{"compound": "Cu2InFeSe4", "space_group": "I-42m, No. 121", "system": "(100) facet, 5.6 Å film", "method": "DFT-PBEsol", "surface formation energy [J m⁻²]": 0.71}
{"compound": "ZrTiO4", "space_group": "P21", "system": "(001) surface, 15.3 Å film", "method": "DFT-PBEsol", "ionization potential (IP) [eV]": 3.90}
{"compound": "Hf2IrSi2", "space_group": "P4/mbm, No. 127", "system": "(100) facet, 6.2 Å film", "method": "r²SCAN+SOC", "D(E) averaged from about 0.2 eV below to about 0.2 eV above EF [states/eV per atom]": 0.606}
{"compound": "GaB4P5", "space_group": "Imm2, No. 44", "system": "Ge incorporated on the B sublattice (Ge_B) (site 1 of 2), 1 in 12", "method": "PET-MAD-S 1.6 (machine-learned potential)", "ΔE_sub [eV]": 1.25}